Calculated properties

DFT-LDA gives ReTe2Cl12 (#2) (uniaxially strained by -2.4% along [001]) a total magnetic moment per atom of 0.20 μB/atom.
MS-B86bl gives SnTaMoS6 (P3m1) a N(E) within ~0.2 eV of E_F of 0.333 states/eV per atom.
LC-ωPBE gives GeF4 (C2/c) a calculated energy band gap of 14.20 eV.
DFT (r2SCAN) gives Ag2Ga3Sn intermetallic (#12) a N(E) within ~0.2 eV of E_F of 0.344 states/eV per atom.
MACE-MPA-0 (machine-learned potential) predicts that MgP4O8 (#2) has a lowest ω_opt(Γ) (< 0 if imaginary) of -389.3 cm⁻¹.
DFT (PBEsol) gives the copper chromium sulfide CuCr2S4 (#141) a N(E) within ~0.4 eV of E_F of 0.433 states/eV per atom, a DOS spin polarization near E_F of 80.10 % and a largest atomic spin magnetic moment of 2.627 μ_B.
MACE-MPA-0 (machine-learned potential) gives CdAl4As2P2S (Pm) (+0.75% biaxial strain in the (001) plane) a strain energy E_s of 1.220 meV/atom and an average in-plane stress (σ_xx + σ_yy)/2 (tensile > 0) of 1.141 GPa.
DFT (PBEsol) predicts that YSc2InC (P4/mmm) has a V/N of 19.9 Å³/atom.
hybrid DFT (HSE06) predicts that In4N2PAs (P3m1) has a N(E) within ~0.2 eV of E_F of 0.064 states/eV per atom.
DFT (PBEsol) predicts that the tin sulfide SnS (#139) has a length of lattice vector a of 4.037 angstrom, a lattice parameter c of 12.59 angstrom, a density of 4.881 g/cm^3, an average nearest-neighbor distance of 2.594 angstrom and a shortest Sn nearest-neighbor distance of 2.594 angstrom. Measurements on SnS (orthorhombic, Pnma) find a density of 5.22 g/cm³ (298 K).
HSEsol gives SbP3 (R3) an energy at which optical absorption first reaches 10 per micrometre of 1.542 eV, a reflectance (589 nm) of 48.05 %, a refractive index n (λ = 589 nm) of 4.932, an extinction coefficient k at 589 nm of 1.670, a refractive index n (λ = 193 nm) of 1.547 and an extinction coefficient k at 193 nm of 2.738.
hybrid DFT (HSE06) predicts that CaIn2CdCl6 (R3) has a V/N of 29.5 Å³/atom.
DFT (r2SCAN) gives the zirconium niobium antimonide Zr2NbSb (#40) a N(E) within ~0.2 eV of E_F of 1.209 states/eV per atom.
rev-vdW-DF2 gives La2GeBr2 (#164) (applied [1-100]–[11-20] shear of +1.12%) (remark: doubtful) a hole eff. mass (directional harmonic avg.) of 0.906 mₑ.
DFT (PBEsol) gives the indium gallium aluminum arsenide In5GaAlAs7 (#160) a calculated energy band gap of 0.00 eV.
DFT (PBEsol) predicts that the barium lead titanium oxide BaPbTi2O6 (#38) (pressurized to 20 GPa) has an ε_s of 302.3.
r2SCAN+D3(BJ) gives Hf2ZrSeTe5 (#156) an E_form of -1.10 eV atom⁻¹.
DFT (PBEsol) predicts that a two-dimensional crystal of PbFI (uniaxial strain ε_yy = -1%, y in-plane and ⊥ shortest lattice vector) has an EA of 4.23 eV.
r2SCAN+rVV10 predicts that GeSbTe3 (#160) has a length of lattice vector a of 4.097 angstrom, a lattice parameter c of 31.29 angstrom, a density of 6.322 g/cm^3, an average nearest-neighbor distance of 2.927 angstrom, a shortest bond length from Ge to its first coordination sphere of 2.797 angstrom and a d_max from Ge to its first coordination shell of 3.121 angstrom.
HSE06+D3 gives C6Br6 (P21/c) an average electron effective mass of 0.61 mₑ.
DFT (PBEsol) predicts that the indium aluminum arsenide In2AlAs3 (#139) has an E_form of -0.09 eV atom⁻¹.
DFT (r2SCAN) gives NiAl3 intermetallic (#47) (under biaxial strain of -0.8% in the (001) plane) a length of lattice vector a of 2.761 angstrom, a b-axis lattice constant of 3.598 angstrom, a lattice parameter c of 5.527 angstrom, a density of 4.224 g/cm^3, an average nearest-neighbor distance of 2.613 angstrom and a shortest bond length from Ni to its first coordination sphere of 2.606 angstrom. In the lab, unstrained NiAl3 (ε, Pnma) shows a density of 3.95 g/cm³.
PET-OMAD-S (machine-learned potential) gives GeSc2S4 (#66) a transverse sound velocity v_t of the polycrystalline aggregate of 3.487 km s⁻¹ and a Debye temperature (elastic) of 425.1 K.
BLYP predicts that Fe7Ga intermetallic (#139) has a N(E) within ~0.2 eV of E_F of 1.095 states/eV per atom, a DOS spin polarization near E_F of -1.07 % and a largest atomic spin magnetic moment of 2.263 μ_B.